- the reaction CC(O)CHC(C)O* → CCCHC(C)O* + O* on Al/Cu-terminated η2-CuAl(001) (axes b < c < a): optB88-vdW//rev-vdW-DF2 (remark: not checked against measurements; the surface itself rearranges) reaction energy (each species adsorbed separately) -1.11 eV
- hydroxylated anatase TiO₂(001) at a terminal OH coverage of 4.7 nm⁻², N atom (bonded to 2 C and Hf, and to Ti of the surface) of intact adsorbed HfCp(NMe2)3, coverage 0.78 per nm²: HSE06 ΔSCF on r2SCAN+rVV10 geometries (remark: not checked against measurements; the real surface's full reconstruction is left out; at best metastable, as a reacted form is lower) core-level N 1s binding-energy shift (relative to N bonded to 2 C and Hf in gaseous HfCp(NMe2)3, a mean over 3 such atoms) 1.06 eV
- amorphous SiO2 with 4.1 OH per nm², those unreacted O-H bonds that were held in place (3 per cell) around the step O-H* + O-SiCl3* → (O)2SiCl2* + HCl (earlier: SiCl4 binds at O-H and loses Cl as HCl), 1.5 nm² cell: finite-field PBEsol (remark: not checked against measurements; one small patch, and a learned potential made the glass; the product may have lower forms; each bond is taken as a local mode) summed infrared intensity of their stretches (after the step, field normal to the surface) 99 km/mol
- reaction SiCl* → Cl* + Si* on Ni-terminated δ-Ni2Si(100) (axes b < a < c) precovered with 3.8 SiCl per nm², 1.05 nm² cell: optB88-vdW//rev-vdW-DF2 (remark: the same calculation in rev-vdW-DF2 missed its lab check on clean surfaces' barriers; the clean surface's value is doubtful) energy of the transition state less that on the clean surface, both relative to the gas 0.11 eV
- amorphous gallium zinc oxide with an atomic Ga:Zn ratio of 2:1, Ga atom (bonded to 5 O; 3.58 Å from the defect) at an O vacancy (charge +2; the missing O was bonded to 2 Ga and 1 Zn; nearest metals Zn at 1.9 Å, Ga at 1.9 Å, Ga at 3.0 Å, Zn at 3.3 Å and Ga at 3.5 Å): LAK on r2SCAN geometries (remark: such values missed their lab check; a learned potential made the glass) quadrupole coupling C_Q of ⁷¹Ga 14.4 MHz
- TS(Sn(CH₃)₄ + Cl → Sn(CH₂)(CH₃)₃ + HCl, gas-phase abstraction), doublet path: ωB97X-D3(BJ) C-H distance (breaking bond) 1.40 Å, C-H Mayer bond order (breaking bond) 0.41, Cl-H distance (forming bond) 1.47 Å, Cl-H Mayer bond order (forming bond) 0.61
- amorphous indium zinc oxide with an atomic In:Zn ratio of 2:1, O atom (neighbours Zn at 1.96 Å (which has 5 O), In at 2.07 Å (5 O), In at 2.25 Å (6 O), In at 2.30 Å (6 O)), defect-free, quenched sample 5, 1 eV broadening, energy scale calibrated to ZnO's measured peak: r2SCAN with a full core hole (remark: such values missed their lab check; a learned potential made the glass) onset of the O K-edge absorption (where the cross-section reaches 0.25 Mb) 531.69 eV, centroid of the O K-edge absorption (over 528 to 548 eV) 538.41 eV, peak energy of the O K-edge absorption (1st of 4 peaks) 534.6 eV, peak energy of the O K-edge absorption (2nd of 4 peaks) 538.8 eV, peak energy of the O K-edge absorption (3rd of 4 peaks) 543.1 eV, peak energy of the O K-edge absorption (4th of 4 peaks) 545.6 eV
- 2H-aluminum nitride, Hᵢ–Ti_Al, charge -2, spin 1, about Cs symmetry, nucleus: Ti with 1 H at 1.76 Å and 4 N at 2.11 to 2.19 Å, part of the defect and with the most spin: HSE06 hybrid DFT (remark: transition-metal guests' couplings missed their lab check; much of the isotropic part may be the PAW potential's error; the orbital term is left out, and may be large) principal ⁴⁷Ti hyperfine value (smallest in size) 27.9 MHz, principal ⁴⁷Ti hyperfine value (middle in size) 31.5 MHz, principal ⁴⁷Ti hyperfine value (largest in size) 33.1 MHz, core-polarization part of the isotropic ⁴⁷Ti hyperfine coupling 44.5 MHz
- cubic yttria, Hᵢ–Ca_Y, in its lowest form at each charge: HSEsol (remark: not checked against measurements) relaxation volume (charge 0) 3.9 Å³, slope of the formation energy with tensile biaxial strain in the (001) plane (charge 0, minimum over orientations) -61 meV/%, slope of the formation energy with tensile biaxial strain in the (001) plane (charge 0, maximum over orientations) -6 meV/%, slope of the formation energy with tensile strain under uniaxial stress along [110] (charge 0, minimum over orientations) -38 meV/%, slope of the formation energy with tensile strain under uniaxial stress along [110] (charge 0, maximum over orientations) 2 meV/%
- AlEt3 adsorbed on bare β-Si3N4(0001), coverage 0.67 per nm², intact: r2SCAN+rVV10 (remark: the surface is metastable, as it has a lower form; at best metastable, as a reacted form is lower in r2SCAN+rVV10) net Bader charge on the adsorbate 0.15 e, vacuum level shift on adsorption -1.10 eV
- atomic H adsorbed on Al-terminated γ-TiAl(110) precovered with 7.3 I per nm², 1.37 nm² cell: RPBE//rev-vdW-DF2 (remark: the same calculation in rev-vdW-DF2 missed its lab check on clean surfaces; the surface itself rearranges; the layer rearranges into a lower form than its reference; an adsorbed state may be short-lived; the search may have missed a lower arrangement of the layer; may include a further rebuilding of the surface) formation energy (against H2(g)) -0.72 eV, change in adsorption energy from the clean surface (positive if weaker) -0.32 eV
- a single Si adatom on bare InP(110): r2SCAN+rVV10 (remark: this method missed its lab check on barriers; the adatom is metastable, as it's lower once it enters or rearranges the surface; a lower route may have been missed) hopping diffusion barrier in the second easiest direction 0.786 eV
- OH adsorbate on the Ir(111) slab with a pre-existing adlayer of 1.9 Cp rings/nm², 1.61 nm² cell: rev-vdW-DF2 (remark: this method missed its lab check on clean surfaces; the layer has a lower arrangement that the search missed) formation energy (against H2O(g) and H2(g)) 0.11 eV
- Si–H bond-breaking reaction of silicon with HF in aqueous media (cluster model: SiH(SiH₃)(OH)–H), 3 further explicit waters, etchant at 1 mol/L, associative path: ωB97M-V/C-PCM//B3LYP-D4 (remark: this method missed its lab check; the change with temperature is unreliable) log10 of the Eyring rate per bond in s⁻¹ (80 °C, 1 mol/L of etchant) 1.3
- alpha-aluminum oxide, F_O–Cl_O, charge -1, spin 1/2, about C1 symmetry, nucleus: Al with 5 O at 1.83 to 2.23 Å, 2.44 Å from the atom with the most spin: HSE06 hybrid DFT (remark: this charge is never the stable one) quadrupole coupling eQVzz/h of ²⁷Al -15.3 MHz, field-gradient asymmetry η 0.32, net spin on the atom (in its Voronoi cell) 0.252 electrons, net s spin on the atom (in its PAW sphere) 0.084 electrons, net p spin on the atom (in its PAW sphere) 0.065 electrons, net d spin on the atom (in its PAW sphere) 0.013 electrons
- Si-N cleavage reaction in the SiN_x wet etch by aqueous HF (model cluster SiF₃-NHSi(NH₂)₃), 3 further explicit waters, etchant at 1 mol/L, associative path: ωB97M-V/SMD//B3LYP-D4 (remark: this method missed its lab check) Gibbs energy of the third intermediate relative to the separated reactants (adduct, 25 °C) -66.7 kJ/mol, Gibbs energy of the fourth transition state relative to the separated reactants (Si-N breaks, 25 °C) -57.5 kJ/mol, Gibbs energy of the product complex relative to the separated reactants (25 °C) -67.6 kJ/mol
- clean Ge(001)-2x1, reaction AlCl3(g) → AlCl2* + Cl* (dissociative adsorption; the two halves go to the two atoms of one dimer) at whichever two nearby dimer atoms give the lowest path (bare Ge and bare Ge), 2.56 nm² cell: rev-vdW-DF2//r2SCAN+rVV10 (remark: r2SCAN+rVV10 missed its lab check on barriers; the saddle may be that of another motion) activation barrier (from the adsorbed state) 0.52 eV, transition-state energy (relative to the separated reactants) -1.01 eV, reverse barrier 0.03 eV, overall barrier (largest rise from any state to a later one) 0.52 eV
- non-crystalline In–Ga–Zn oxide with [In]:[Ga]:[Zn] = 1:1:4, H atom (neighbours Ga at 1.61 Å (which has 3 O), Ga at 1.89 Å (4 O); nearest O at 2.35 and 2.60 Å) at an O vacancy holding one H (charge +1; as H on metal; the missing O was bonded to 2 Ga and 2 Zn; nearest metals Ga at 1.8 Å, Ga at 1.9 Å, Zn at 2.5 Å, Zn at 2.7 Å and Zn at 3.3 Å): r2SCAN meta-GGA (remark: such values missed their lab check, which had only other elements; a learned potential made the glass; includes a lasting rearrangement of the glass) quadrupole coupling C_Q of ²H 0.080 MHz, field-gradient asymmetry η 0.14
- I loss from SiH₂I₂* to form SiH₂I* and I* on the Si-terminated (112) facet of tetragonal-phase WSi₂ already carrying 14.5 Si adatoms per nm², 1.24 nm² cell: harmonic transition-state theory on optB88-vdW//rev-vdW-DF2 (remark: the same calculation in rev-vdW-DF2 missed its lab check on clean surfaces' barriers; the barrier may be far too high, as the path may not begin at the reactant's lowest pose; the search may have missed a lower arrangement of the layer) log10 of the reaction probability per collision from the gas (300 °C) -0.3
- CuAu-I ordered GaInAs₂, Hᵢ–Sn_In, In and Ga in alternate (001) planes (the real alloy is mostly random), charge 0, Cs symmetry, local vibrational mode: the 3rd highest of 3, a bend or wag of H across its bond to Sn: RPBE at r2SCAN's lattice harmonic wavenumber (64-site cell, one k-point) 631 cm-1
- sphalerite (zinc sulphide), Vac_S–Na_Zn, charge -1, atom: Zn with 3 S at 2.36 to 2.45 Å, 2 Zn at 3.00 Å and 1 Na at 3.15 Å, 1.9 Å from the defect: r2SCAN ΔSCF (remark: such values missed their lab check, which had only other elements) core-level Zn 2p binding-energy shift (relative to the perfect crystal) -0.25 eV, initial-state part of the Zn 2p shift (relative to the perfect crystal) -0.09 eV, final-state (screening) part of the Zn 2p shift (relative to the perfect crystal) -0.16 eV
- the aqueous cleavage of the Ge-Ge bond of GeH3-GeH3 (a cluster model of germanium) by acid hydrolysis with H3O⁺, 3 further explicit waters, etchant at 1 mol/L, direct path with no adduct: ωB97M-V/C-PCM//B3LYP-D4 (remark: this method missed its lab check) Gibbs energy of the reactant complex relative to the separated reactants (25 °C) 53.2 kJ/mol, Gibbs energy of the transition state relative to the separated reactants (Ge-O forms, Ge-Ge breaks and 2 H transfers, 25 °C) 200.8 kJ/mol, Gibbs energy of the product complex relative to the separated reactants (25 °C) 55.5 kJ/mol
- GaN(0001) with F:Ga(top) = 3:4, reaction Ga* + F* + HNMe2(g) → Ga(NMe2)* + HF(g) at a top Ga atom (originally bonded to 3 N and 3 F), 1.40 nm² cell: RPBE//r2SCAN+rVV10 (remark: not checked against measurements; the polar slab has an unscreened field) reaction energy of the ligand's uptake 0.51 eV
- Zn at the Σ5 (001) twist grain boundary in fcc Rh, 1.38 solute atoms per nm²: r2SCAN meta-GGA (remark: this method missed its lab check) segregation energy from its most stable site in bulk Rh (negative if bound) (most stable site) -0.21 eV
- interstitial H near the interface of amorphous SiO2 on monolayer MoS2, 0.4 Å into the monolayer MoS2 from interface 2, bonded to 1 O at charge +1, bonded to 1 S at charge -1: HSE06+D3(BJ) (remark: one site in one model; a metastable level; this method missed its lab check) vertical level above valence band of monolayer MoS2 (charge 0 to -1) 2.19 eV, relaxation energy after the vertical transition (charge 0 to -1) 0.33 eV, vertical level above valence band of monolayer MoS2 (charge -1 to 0) 1.63 eV, relaxation energy after the vertical transition (charge -1 to 0) 0.23 eV, mass-weighted displacement ΔQ between the charge states (0/-1) 2.7 amu^½ Å
- Li_Nb substitutional defect in amorphous Ni₆₀Nb₄₀, mean over sites: r2SCAN meta-GGA (remark: not checked against measurements; a learned potential made the glass; only 2 sites gave a value; sites were chosen for an easy hop of the host's atom) binding energy to a neighbouring Nb vacancy (positive if they attract) -0.09 eV, barrier to hop into a neighbouring Nb vacancy 0.24 eV
- amorphous-phase Si₂N₂O, reaction Si-N + CH3OH → Si-OCH3 + H-N of one molecule with one Si-N bond, at one 1.75 Å bond picked as typical, with the attacked Si bonded to 1 O and 3 N, and the leaving N to 3 Si at angles of 87° and 134° to the bond: PBE0-D3(BJ) on r2SCAN+rVV10 geometries (remark: the same calculation in r2SCAN+rVV10 missed its lab check on reaction energies; a learned potential made the glass; other bonds change too; the attacked bond doesn't fully break) reaction energy (from the free gas and the empty glass, negative if favourable) 1.76 eV
- Hf₀.₅Zr₀.₅O₂:Sr (Pca2₁, 3.12% cation-site substitution, 1.56% of O sites vacant for charge balance), (111) film at +1% biaxial strain, one quasi-random Zr16Hf15SrO63 cell, uniform polarization reversal through the tetragonal structure: HSE06 on r2SCAN+rVV10 geometries (remark: not checked against measurements) switching barrier 44.8 meV per formula unit
- amorphous In-Ga oxide (In:Ga = 2:1), O atom (bonded to 3 In; 3.39 Å from the defect) at an O vacancy holding one H (charge -1; as H on metal; the missing O was bonded to 1 In and 2 Ga; nearest metals In at 1.5 Å, Ga at 2.1 Å, Ga at 2.1 Å, In at 3.2 Å and Ga at 3.4 Å): r2SCAN meta-GGA (remark: not checked against measurements; a learned potential made the glass; the structure isn't a minimum in HSE06; it may ionize in a larger cell; metals trap two of the electrons, and in HSE06 such forms are almost never as stable as charge +1; without the cell's charged background, about 0.2 eV higher per unit of positive charge; with the core hole its sign may differ) initial-state O 1s binding-energy shift (relative to its element's mean in the defect-free film) -0.16 eV, initial-state O 1s binding-energy shift (relative to the same atom without the defect) -0.04 eV
- hydroxylated wz-ZnO(101̄0) surface bearing 3.0 terminal and 3.0 bridging OH plus 3.0 H₂O per nm², reaction O-H* + Zr(NMe2)4 → O-Zr(NMe2)3* + HNMe2 (first ligand exchange), 1.34 nm² cell: HSE06-D3(BJ)//r2SCAN+rVV10 (remark: not checked against measurements) reaction energy (from the separated reactants to the separated products) -1.60 eV, reaction energy (from the separated reactants to the separated products, at the best site found) -1.79 eV, reaction energy (from the separated reactants to the adsorbed products, before desorption) -1.61 eV, desorption energy of the gaseous product 0.01 eV
- 4H-silicon carbide (P6₃mc), defect pair of a vanadium substitutional on Si and a Ga substitutional on Si, on the hexagonal site of Si and the quasi-cubic site of Si, net spin 1 μB at charge -1 and 2 μB at charge -2: HSE06 hybrid DFT (remark: the pair isn't bound at some charges) transition level above valence band (-1/-2) 2.57 eV, transition level below conduction band (-1/-2) 0.57 eV
- slab model of the orthorhombic Pca21 ZrO₂ (100) surface (free-standing, 6 cation layers), polar axis c, 1×2 cell, bare, doped with 2 Lu for Zr and 1 O vacancy per 51 Å² cell, dopants in the outermost cation layer: PBEsol on r2SCAN+rVV10 geometries (remark: not checked against measurements; the doped film is only metastable) solution energy (taking up bixbyite Lu2O3 and giving off monoclinic ZrO2) 0.215 eV per Lu, change on doping in the vacuum-level step (face near the dopants minus far face) -0.53 eV